First-principles data

Within r2SCAN+U, NiFeGaO₄ in P4₁22, No. 91 is found to have a cell volume per atom of 10.3 Å^3/atom.
Within r²SCAN, Gd2(SO4)3 in R-3c is found to have a cell volume per atom of 17.7 Å^3/atom.
Within r2SCAN+rVV10, Sr₂NiZn in R3m, No. 160 is found to have a cell volume per atom of 30.7 Å^3/atom.
Within r²SCAN, Cs₂MgBe₂S₄ in C2/m, No. 12 is found to have a cell volume per atom of 22.6 Å^3/atom.
Within r²SCAN, Y₆Ir₅Zn in Immm, No. 71 is found to have a cell volume per atom of 20.3 Å^3/atom.
Li₂LaNpTe₄ in P2/m, No. 10 was studied in r2SCAN+rVV10, where its cell volume per atom equals 30.7 Å^3/atom.
Within r2SCAN+rVV10, RbSH in R3m, No. 160 is found to have a cell volume per atom of 25.5 Å^3/atom.
Within r²SCAN, Na5RuO5 in C2/m is found to have a cell volume per atom of 12.5 Å^3/atom.
Within r2SCAN+rVV10, Tl3Bi3NpS8 in R-3m is found to have a cell volume per atom of 28.2 Å^3/atom.
LaAgO₃ in R3̄c, No. 167 was studied in r²SCAN, where its cell volume per atom equals 13.5 Å^3/atom.
RhPtSn₄ in P4/mmm, No. 123 was studied in r²SCAN, where its cell volume per atom equals 21.9 Å^3/atom.
Sr₂As₃ in Pnna, No. 52 was studied in r2SCAN+rVV10, where its cell volume per atom equals 26.7 Å^3/atom.